{"compound": "Ag3Bi4InSr2", "space_group": "C222", "method": "DFT-PBEsol", "lattice constant a [Å]": 6.979, "lattice constant b [Å]": 6.996, "lattice constant c [Å]": 11.85}
{"compound": "In4SSe3", "space_group": "R3m", "system": "point defect Sn_In (site 1 of 4), substituted fraction x = 1/16", "method": "r2SCAN+D3(BJ)", "remark": "doubtful: the moment doesn't fit the electron count, so bands are partly filled on this k-mesh", "net spin moment of the cell [μB]": 0.696, "largest spin moment on one atom [μB]": 0.097}